Calculated properties

SrMgSe2 in R-3m, -1.5% biaxial strain in the (0001) plane | PBEsol | cell parameter a: 4.063 angstrom | cell length c: 20.39 angstrom | calculated density: 4.611 g/cm3 | average nearest-neighbor distance ⟨dNN⟩: 2.837 angstrom | minimum distance from Sr to its nearest neighbors: 3.034 angstrom | longest center-to-vertex distance in the Sr coordination polyhedron: 3.034 angstrom
ZrTaSi2 in Pmm2, at 2.5 GPa | r²SCAN | cell parameter a: 4.700 angstrom | cell length b: 7.563 angstrom | cell length c: 7.417 angstrom | calculated density: 8.274 g/cm3 | average nearest-neighbor distance ⟨dNN⟩: 2.614 angstrom | avg. NN distance at the Zr site (12 neighbors): 2.902 angstrom
Ta₃Mo₅ intermetallic in Pmmm | r²SCAN | cell parameter a: 3.208 angstrom | cell length b: 4.497 angstrom | cell length c: 9.130 angstrom | calculated density: 12.89 g/cm3 | average nearest-neighbor distance ⟨dNN⟩: 2.753 angstrom | minimum distance from Ta to its nearest neighbors: 2.737 angstrom
V3CrO8 in Cmmm, +0.5% biaxial strain in the (001) plane | PBEsol | cell parameter a: 6.401 angstrom | cell length b: 6.426 angstrom | cell length c: 5.609 angstrom | calculated density: 4.790 g/cm3 | average nearest-neighbor distance ⟨dNN⟩: 1.888 angstrom | minimum distance from Cr to its nearest neighbors: 1.923 angstrom
Si₇C in P4̄3m | r²SCAN | cell parameter a: 5.169 angstrom | calculated density: 2.508 g/cm3 | average nearest-neighbor distance ⟨dNN⟩: 2.130 angstrom | minimum distance from C to its nearest neighbors: 2.015 angstrom | longest center-to-vertex distance in the C coordination polyhedron: 2.015 angstrom
SnGeTe₂ in R3m, (0001)-plane biaxial strain: -1% | PBEsol | cell parameter a: 4.252 angstrom | cell length c: 43.47 angstrom | calculated density: 6.537 g/cm3 | average nearest-neighbor distance ⟨dNN⟩: 2.937 angstrom | minimum distance from Te to its nearest neighbors: 2.865 angstrom | longest center-to-vertex distance in the Te coordination polyhedron: 3.256 angstrom
molybdenum rhenium telluride (MoReTe₄) in Cm | PBE+D3(BJ) | cell parameter a: 14.16 angstrom | cell length b: 3.391 angstrom | cell length c: 6.148 angstrom | calculated density: 9.045 g/cm3 | average nearest-neighbor distance ⟨dNN⟩: 2.685 angstrom | β (conventional cell): 99.79 °
HfZrMn₄ intermetallic in P6₃mc, spin-polarized, FM | PBEsol | cell parameter a: 4.844 angstrom | cell length c: 8.060 angstrom | calculated density: 9.925 g/cm3 | average nearest-neighbor distance ⟨dNN⟩: 2.543 angstrom
high-temperature clinoenstatite (MgSiO3) in C2/c, -2% uniaxial strain along [001] | PBE | cell parameter a: 10.20 angstrom | cell length b: 8.927 angstrom | cell length c: 5.278 angstrom | calculated density: 2.997 g/cm3 | average nearest-neighbor distance ⟨dNN⟩: 1.716 angstrom | minimum distance from Si to its nearest neighbors: 1.614 angstrom [measured: unstrained MgSiO3 (enstatite, Pbca): density 3190 kg/m³]
hafnium zirconium nitride (Hf₃ZrN₄) in Imm2 | r²SCAN | cell parameter a: 3.147 angstrom | cell length b: 10.86 angstrom | cell length c: 5.453 angstrom | calculated density: 12.17 g/cm3 | average nearest-neighbor distance ⟨dNN⟩: 2.256 angstrom
kesterite CZTSe | PBE | cell parameter a: 5.769 angstrom | cell length c: 11.53 angstrom | calculated density: 5.429 g/cm3 | average nearest-neighbor distance ⟨dNN⟩: 2.469 angstrom | minimum distance from Sn to its nearest neighbors: 2.620 angstrom | longest center-to-vertex distance in the Sn coordination polyhedron: 2.620 angstrom [measured: a = 5.688 Å (tetragonal), density 5.67 g/cm³]
zinc hafnium tin oxide (Zn₂HfSnO₆) in P2₁/c, (010)-plane biaxial strain: +3% | PBEsol | cell parameter a: 5.466 angstrom | cell length b: 5.227 angstrom | cell length c: 9.717 angstrom | calculated density: 7.562 g/cm3 | average nearest-neighbor distance ⟨dNN⟩: 2.035 angstrom | minimum distance from Sn to its nearest neighbors: 2.039 angstrom
scandium indium aluminum nitride (ScInAlN₃) in Cm, (001)-plane biaxial strain: -1.2% | PBEsol | cell parameter a: 17.57 angstrom | cell length b: 3.333 angstrom | cell length c: 5.351 angstrom | calculated density: 4.849 g/cm3 | average nearest-neighbor distance ⟨dNN⟩: 1.991 angstrom | minimum distance from N to its nearest neighbors: 1.884 angstrom
hafnium zirconium niobium nitride (HfZrNbN₃) in P3̄m1 | PBEsol | cell parameter a: 3.168 angstrom | cell length c: 15.45 angstrom | calculated density: 10.01 g/cm3 | average nearest-neighbor distance ⟨dNN⟩: 2.221 angstrom | minimum distance from N to its nearest neighbors: 2.205 angstrom | longest center-to-vertex distance in the N coordination polyhedron: 2.282 angstrom
TiSSe, sheet | PBEsol | cell parameter a: 3.407 angstrom | average nearest-neighbor distance ⟨dNN⟩: 2.441 angstrom | thickness between the outermost atoms: 2.975 angstrom
HoCrB3C in Pbam | PBE | cell parameter a: 5.724 angstrom | cell length b: 11.07 angstrom | cell length c: 3.546 angstrom